Computed values

* vacuum-separated Hf0.5Zr0.5O2 (011) slab containing 8 cation planes and constructed from the non-centrosymmetric orthorhombic structure (space group Pca2_1), polarization along the c axis, alternating Hf/Zr layers, coverage of 1 HCl per 37 Å² on each surface: r2SCAN+rVV10 (remark: not checked against measurements; it may have no barrier to the lower form; only metastable) ratio of mid-film to bulk polar displacement along the bulk polar direction 60 %, magnitude of the in-plane cation off-centering relative to the anions at the slab center 0.182 Å, out-of-plane cation displacement relative to the anions at the slab centre (towards the positive face) 0.064 Å
* clean Cu(111), ordered monolayer of the alcohol C12H26O (R-OH → RO* + ½ H2, R = dodecyl), 5.21 × 10¹⁴ molecules/cm², 2 per cell: rev-vdW-DF2 (remark: not checked against measurements) ΔE_rxn per molecule (vs uncoated surface + gas, negative if favourable) -1.06 eV, area-normalized reaction energy with respect to the uncoated substrate and the vapor (negative values favorable) -5.5 eV/nm², WF of the uncoated surface 5.07 eV
* H_i near the Al2O3/Al0.25Ga0.75N(0001) interface, 4.6 Å into the Al0.25Ga0.75N from interface 1, the Ga face, (0001), of Al0.25Ga0.75N against Al2O3, bonded to 1 N at charge +1, bonded to 1 Al + 2 Ga at charge -1: HISS (remark: one site in one model; a metastable level in HSE06; the H stays a proton, with its electrons on the stack's own atoms; its depth differs with its charge; the same calculation in HSE06 missed its lab check) 0/-1 CTL relative to the Al0.25Ga0.75N VBM 2.54 eV
* the gas-phase dissociation CuH(dmap)⁺ (rearranged) → CuH + dmap⁺ (rearranged), dmap: 1-dimethylamino-2-propoxo: ωB97M-V//ωB97X-D3(BJ) (remark: not checked against measurements) E_diss at 0 K 2.26 eV